aqueous-phase scission of the silicon–oxygen bond in Si(OSiH3)(OH)2-OH (a molecular model for SiO2) by H3PO4, 3 further explicit waters, etchant at 1 mol/L, associative path by ωB97M-V/C-PCM//B3LYP-D4 (remark: this method missed its lab check; the change with temperature is unreliable) -> log10 of the reaction rate per bond in 1/s from the Eyring equation at 80 °C with 1 M etchant 3.8, log10 of the reaction rate per bond in 1/s from the Eyring equation at 160 °C with 1 M etchant 3.6
aqueous [Co(C2H8N2)(OH)(H2O)2]⁺, trigonal bipyramidal, quartet, ligand bound by 2 amine N; ligand, in any protonation state: ethylenediamine by B3LYP-D4/C-PCM with no outer waters -> harmonic wavenumber of the highest-frequency mode 3838 cm⁻¹